With PET-OMAD-S (machine-learned potential), we obtain for Ba2PtAl2 (R-3m) an E_form of -0.58 eV/atom.